Computed values

hexagonal Rh$_6$Sn$_4$B (rhodium tin boride) [#194] / r2SCAN meta-GGA / states at Fermi level with spin-orbit coupling: 0.22 per eV per atom
tetragonal Sn$_3$SbTe$_2$ [#107] / r2SCAN+rVV10 / states at Fermi level with spin-orbit coupling: 0.33 per eV per atom